Within HSEsol, a neutral N monovacancy in HfZrCN in I-4m2, No. 119 (32 atoms per supercell) is found to have a DOS within ~0.4 eV of E_F of 0.208 states/eV per atom.